N3≡Ga• dangling bond near the SiO2/GaN(1-100) interface, 0.7 Å into the GaN from interface 2, total charge 0, reaction: Ga• + HF → Ga-F + H by r2SCAN+rVV10 (remark: one path at one site in one model; an end point may not be fully relaxed; not checked against measurements) -> IS energy referenced to the separated reactants, neutral dangling bond and gas-phase HF -0.26 eV, final-state energy on the reaction path, measured from the unreacted neutral dangling bond and isolated HF 0.49 eV, reaction energy from isolated reactants to isolated products 0.58 eV